Calculated properties

L12 TaCo3 ((110)-plane biaxial strain: +1.5%, cell clamped out of plane) was studied in CHGNet 0.3.0 (machine-learned potential), where its E(ε) − E(0) equals 8.543 meV atom⁻¹ and its half-trace of the in-plane stress tensor (compression negative) equals 6.778 GPa. Within GFN1-xTB (tight binding), InAlPAs (space group R3m) ((0001)-plane biaxial strain: -1%) is found to have an E(ε) − E(0) of 1.577 meV atom⁻¹ and a half-trace of the in-plane stress tensor (compression negative) of -0.987 GPa. zinc-blende ZnS ((001)-plane biaxial strain: -1.2%) was studied in Stillinger-Weber (force field), where its E(ε) − E(0) equals 1.698 meV atom⁻¹ and its half-trace of the in-plane stress tensor (compression negative) equals -1.216 GPa. silver(I) fluoride (AgF) (space group Pm-3m) ((001)-plane biaxial strain: +2%) was studied in PET-OMat-S (machine-learned potential), where its E(ε) − E(0) equals 3.574 meV atom⁻¹ and its half-trace of the in-plane stress tensor (compression negative) equals 2.113 GPa. A sheet of InSbTe3 (+0.8% equibiaxial in-plane strain) was studied in PBE+D3(BJ), where its E(ε) − E(0) equals 0.628 meV atom⁻¹ and its mean in-plane 2D stress (positive = tensile) equals 0.590 N/m. IrCo2 (space group P-3m1) (-2.4% uniaxial strain along [0001]) was studied in MACE-MPA-0 (machine-learned potential) (remark: not the ground state), where its E(ε) − E(0) equals 9.093 meV atom⁻¹ and its uniaxial normal stress (compression negative) equals -9.820 GPa. Within PET-OMAD-S (machine-learned potential), 2H-copper gallium oxide ((11-20)-plane biaxial strain: +1%) is found to have an E(ε) − E(0) of 2.581 meV atom⁻¹ and a half-trace of the in-plane stress tensor (compression negative) of 3.735 GPa. ferroelectric LiTaO3 (space group R3c) (-1.2% biaxial strain in the (11-20) plane) was studied in DFT (PBEsol), where its E(ε) − E(0) equals 3.199 meV atom⁻¹ and its half-trace of the in-plane stress tensor (compression negative) equals -3.781 GPa. TiNbO4 (space group Cmmm) (+2% biaxial strain in the (001) plane) was studied in SevenNet-0 (machine-learned potential), where its E(ε) − E(0) equals 9.031 meV atom⁻¹ and its half-trace of the in-plane stress tensor (compression negative) equals 6.272 GPa. Sn3SiGe2 (space group Imm2) ((001)-plane biaxial strain: +2%, cell clamped out of plane) was studied in DFT (PBEsol), where its E(ε) − E(0) equals 7.667 meV atom⁻¹ and its half-trace of the in-plane stress tensor (compression negative) equals 2.258 GPa. Within PET-OMAD-S+D3(BJ) (machine-learned potential), InAl3O6 (space group R32) (-2% biaxial strain in the (0001) plane) is found to have an E(ε) − E(0) of 11.72 meV atom⁻¹ and a half-trace of the in-plane stress tensor (compression negative) of -10.31 GPa. Within PET-OMat-S (machine-learned potential), a sheet of Hf2Sn2TeS3Se4 (+1% equibiaxial in-plane strain) is found to have an E(ε) − E(0) of 1.443 meV atom⁻¹ and a mean in-plane 2D stress (positive = tensile) of 0.518 N/m. Within PET-OMat-S (machine-learned potential), Ag3Cu3Sn2 (space group Pm) (-1% uniaxial strain parallel to [001]) is found to have an E(ε) − E(0) of 0.197 meV atom⁻¹ and a uniaxial normal stress (compression negative) of -0.401 GPa. CaMg2As2 (space group P-3m1) (+1.6% biaxial strain in the (0001) plane, other dimensions held) was studied in DFT (PBEsol), where its E(ε) − E(0) equals 4.933 meV atom⁻¹ and its half-trace of the in-plane stress tensor (compression negative) equals 2.122 GPa. Within PET-OMat-S+D3(BJ) (machine-learned potential), In2Ga6Se5S3 (space group P3m1) ((0001)-plane biaxial strain: -1.5%) is found to have an E(ε) − E(0) of 3.847 meV atom⁻¹ and a half-trace of the in-plane stress tensor (compression negative) of -1.713 GPa. WMoSe4 (space group P-6m2) (+1.2% biaxial strain in the (0001) plane) was studied in PBE+D3(BJ), where its E(ε) − E(0) equals 3.782 meV atom⁻¹ and its half-trace of the in-plane stress tensor (compression negative) equals 2.603 GPa. MnP-type nickel monosilicide ((001)-plane biaxial strain: +1.6%) was studied in CHGNet 0.3.0 (machine-learned potential), where its E(ε) − E(0) equals 1.810 meV atom⁻¹ and its half-trace of the in-plane stress tensor (compression negative) equals 1.657 GPa. Within rev-vdW-DF2, Ge4SSe3 (space group Pm) ((001)-plane biaxial strain: -2.4%, cell clamped out of plane) is found to have an E(ε) − E(0) of 9.570 meV atom⁻¹ and a half-trace of the in-plane stress tensor (compression negative) of -2.893 GPa. ScInGaAlO6 (space group R3) ((0001)-plane biaxial strain: +3%, cell clamped out of plane) was studied in DFT (PBE) (remark: doubtful), where its E(ε) − E(0) equals 25.73 meV atom⁻¹. Within PET-MAD-S 1.6+D3(BJ) (machine-learned potential), WCrS2Se2 (space group P3m1) ((0001)-plane biaxial strain: -3%) is found to have an E(ε) − E(0) of 26.73 meV atom⁻¹ and a half-trace of the in-plane stress tensor (compression negative) of -8.028 GPa. Within PET-MAD-S 1.6+D3(BJ) (machine-learned potential), HfSnCl8 (space group P2) (-3% uniaxial strain parallel to [100]) is found to have an E(ε) − E(0) of 2.898 meV atom⁻¹ and a uniaxial normal stress (compression negative) of -1.145 GPa. La2NiLiSb4 (space group P-4m2) ((100)-plane biaxial strain: -2%) was studied in MACE-MPA-0 (machine-learned potential), where its E(ε) − E(0) equals 7.231 meV atom⁻¹ and its half-trace of the in-plane stress tensor (compression negative) equals -2.341 GPa. Within PET-MAD-S 1.6 (machine-learned potential), Ga5AlAs6 (space group R3) ((0001)-plane biaxial strain: +3.6%, cell clamped out of plane) is found to have an E(ε) − E(0) of 28.19 meV atom⁻¹ and a half-trace of the in-plane stress tensor (compression negative) of 5.118 GPa. Within WC, HgZnS2 (space group P6_3mc) (+2.4% uniaxial strain parallel to [11-20]) is found to have an E(ε) − E(0) of 1.733 meV atom⁻¹ and a uniaxial normal stress (compression negative) of 1.032 GPa. Within DFT (PBEsol), GeSi2O6 (space group C2) ((001)-plane biaxial strain: +2%, cell clamped out of plane) is found to have an E(ε) − E(0) of 1.791 meV atom⁻¹ and a half-trace of the in-plane stress tensor (compression negative) of 1.480 GPa. Within PET-OMat-S (machine-learned potential), MnZn3 (space group P4/mmm) ((001)-plane biaxial strain: +1.6%) (remark: doubtful) is found to have an E(ε) − E(0) of 3.229 meV atom⁻¹ and a half-trace of the in-plane stress tensor (compression negative) of 2.201 GPa. PbCdI4 (space group P3m1) ((0001)-plane biaxial strain: +3.6%, cell clamped out of plane) was studied in revPBE+D3(BJ), where its E(ε) − E(0) equals 12.51 meV atom⁻¹ and its half-trace of the in-plane stress tensor (compression negative) equals 1.394 GPa. Within GFN1-xTB (tight binding), Co4GeSi3 (space group R3) ((0001)-plane biaxial strain: -2.25%, cell clamped out of plane) is found to have an E(ε) − E(0) of 16.98 meV atom⁻¹ and a half-trace of the in-plane stress tensor (compression negative) of -11.20 GPa. Within DFT (PBE), Cs3TiF7 (space group P4/mbm) (+2.4% biaxial strain in the (001) plane, other dimensions held) is found to have an E(ε) − E(0) of 2.656 meV atom⁻¹ and a half-trace of the in-plane stress tensor (compression negative) of 0.784 GPa. SrPbTi2O6 (space group I-42m) ((110)-plane biaxial strain: +2.25%) was studied in DFT (PBE), where its E(ε) − E(0) equals 11.10 meV atom⁻¹ and its half-trace of the in-plane stress tensor (compression negative) equals 6.559 GPa. Tl3AsSe2S (space group Cm) ((001)-plane biaxial strain: +2.25%) was studied in PET-OMat-S (machine-learned potential), where its E(ε) − E(0) equals 0.927 meV atom⁻¹ and its half-trace of the in-plane stress tensor (compression negative) equals 0.198 GPa. Within PET-OMAD-S (machine-learned potential), Cu2CdGeTe4 (space group I-4) ((110)-plane biaxial strain: +0.75%) is found to have an E(ε) − E(0) of 0.870 meV atom⁻¹ and a half-trace of the in-plane stress tensor (compression negative) of 0.639 GPa.